DFT results

Ba2ScRuO6 [Fm-3m] / PBEsol (remark: not the ground state) / V/N: 13.2 Å3/atom